First-principles data

Q: What does HISS give for a V_O–F pair near the monoclinic HfO$_2$(001)/amorphous SiO$_2$ heterointerface (0.6 Å from interface 1 on the amorphous SiO$_2$ side) (remark: one site in one model; includes a wider rearrangement of the stack; its depth differs with its charge; not checked against measurements)?
A: The dissociation energy for release of a free F atom, defect charge q = -1 in both initial and final states is 5.62 eV and the binding energy (positive if bound) relative to a free F atom (Fermi level at the CBM of monoclinic HfO2) is 5.62 eV.

Q: What does HISS give for an interfacial In dangling bond backed by two As and one O, with F added, in Al$_2$O$_3$ on In-terminated InAs(001) (0.5 Å deep in InAs, measured from interface 2, its cation-terminated (001) bottom face adjoining Al$_2$O$_3$) (remark: one site in one model; the site was built around H, so may be tight; a lower structure may be missing; the passivant also bonds to other atoms; includes a wider rearrangement of the stack; not checked against measurements)?
A: The dissociation energy for release of a free F atom, defect charge q = 0 in both initial and final states is 5.15 eV.

Task: estimate the HSE06 result for an N dangling bond (backed by two Ga and one Al) with added F near the interface of Si3N4 on the polar faces of Al0.25Ga0.75N (1.0 Å into the Al0.25Ga0.75N from interface 2, the N face, (000-1), of Al0.25Ga0.75N against Si3N4) (remark: one site in one model; the defect moves or rebonds away from this site; the site was built around H, so may be tight; a lower structure may be missing; the passivant doesn't stay bonded at the defect; a nearby site is lower; a lower state of another sort isn't counted; its depth differs with its charge; not checked against measurements).
Answer: energy cost of removing the bound F as a free atom with the Fermi energy at the valence band edge E$_v$ of Al$_{0.25}$Ga$_{0.75}$N 1.34 eV

Q: What does r²SCAN give for a normal Si-Si bond with an extra F atom near the interface of SiO$_2$ on the (001) face of Si$_{0.75}$Ge$_{0.25}$ strained to Si (1.6 Å deep in Si$_{0.75}$Ge$_{0.25}$, measured from interface 1) (remark: one site in one model; its depth differs with its charge; not checked against measurements)?
A: The dissociation energy for release of a free F atom, defect charge q = 0 in both initial and final states is 3.67 eV and the F binding energy E$_b$ (free-atom reference, positive if bound, E$_F$ at the Si$_{0.75}$Ge$_{0.25}$ CBM) is 4.11 eV.